Computed values

C13H16O3 in P21 / r²SCAN+rVV10 / shortest C–H distance: 1.08 Å / shortest C–O distance: 1.20 Å / NN C–C separation: 1.33 Å
monoclinic C7H4CoO2S in No. 15 / r²SCAN+rVV10 / shortest H–C distance: 1.08 Å / shortest C–O distance: 1.26 Å / NN C–C separation: 1.39 Å / shortest C–S distance: 1.77 Å / shortest Co–O distance: 1.97 Å
orthorhombic Ca3SrSi2 in No. 26 / r2SCAN meta-GGA / shortest Ca–Si distance: 2.97 Å / shortest Sr–Si distance: 3.23 Å
hexagonal Rh3LaSi2 in No. 191 / r2SCAN meta-GGA / shortest Rh–Si distance: 2.44 Å / shortest La–Si distance: 3.25 Å
hexagonal CuTmSi in No. 194 / r2SCAN meta-GGA / shortest Cu–Si distance: 2.35 Å / shortest Tm–Cu distance: 2.99 Å
CsHg2AlSe4 in I222 / r²SCAN+rVV10 / shortest Al–Se distance: 2.40 Å / shortest Hg–Se distance: 2.48 Å / shortest Cs–Se distance: 3.63 Å
tetragonal AlFe5Zr4 in No. 123 / r2SCAN meta-GGA / NN Fe–Fe separation: 2.37 Å / shortest Fe–Al distance: 2.56 Å / shortest Zr–Fe distance: 2.74 Å
orthorhombic silver(I) metaphosphate in No. 62 / r2SCAN meta-GGA / shortest P–O distance: 1.49 Å / shortest Ag–O distance: 2.18 Å